Simulation summary

At the rVV10 level, an isolated sheet of monoclinic HfTiS2Se2 (space group P2/m, monoclinic) (3 layers) shows an IP of 5.71 eV.
At the DFT (PBEsol) level, a Ga_Si center (site 1 of 2) in monoclinic ordered Ge1.5Si1.5N4 (space group C2, monoclinic) (1 in 6) shows a total magnetic moment per cell of 0.999 μ_B and a maximum spin magnetic moment on a single atom of 0.072 μ_B.
According to PET-MAD-S 1.6 (machine-learned potential), monoclinic RuIr (space group C2/m, monoclinic) has a formation energy of -0.01 eV/atom.
At the DFT (PBEsol) level, CoNi (space group Pmmn) shows a volume per atom of 10.4 Å^3/atom.
At the DFT (r2SCAN) level, a sheet of NbW3Te6S2 shows a formation energy of -0.35 eV/atom.
According to revPBE, the orthorhombic Sc2TaNbO8 (001) surface (space group Immm, orthorhombic) (10.3 Å film) has an IP of 6.64 eV.
According to DFT (LDA), tetragonal ordered Sr0.375Ca0.625 (space group I4/mmm, tetragonal) has a N(E) within ~0.4 eV of EF of 1.122 states/eV per atom, a max. Γ phonon freq. (computed cell) of 163.9 cm-1 and an alloy formation energy referenced to the Fm-3m phases of strontium and calcium of 12.02 meV atom⁻¹.
According to DFT (PBE), Y2TaNbO8 (space group P2) has a volume per atom of 12.5 Å^3/atom.
At the DFT (PBEsol) level, the (001) surface of CrFeAs (space group P4/nmm) (11.7 Å film) (remark: doubtful) shows an E_vac − EF of 3.87 eV.
According to DFT (PBEsol), rhombohedral InGaAl2O6 (space group R3, rhombohedral) has a volume per atom of 9.7 Å^3/atom.
At the PBE0@PBE level, the (100) surface of CsCNS (space group Pnma) (11.9 Å film) shows a theoretical energy gap of 5.94 eV.
At the SevenNet-l3i5 (machine-learned potential) level, a V_Sc[0] center in rhombohedral ScInO3 (space group R-3, rhombohedral) (40-atom cell, from the pure elements) shows a formation energy E_f of 12.15 eV.
According to PET-MAD-S 1.6 (machine-learned potential), monoclinic Ta4MoWC2N4 (space group Cm, monoclinic) has a formation energy of -0.72 eV/atom.
At the DFT (r2SCAN) level, a V_Al[0] center in S-MgCuAl2 (32-atom cell, from the pure elements) shows a formation energy E_f of 1.74 eV.
At the rVV10 level, a Mg_Mn center in hexagonal MnTaSe2Te2 (space group P-6m2, hexagonal) (1 in 4) (remark: not the ground state) shows a ΔE_sub of -0.03 eV.
At the DFT (PBEsol) level, Pb substituting for Ga in In3GaAs4 (space group R3m) (1 in 4) shows a ΔE_sub of 1.02 eV.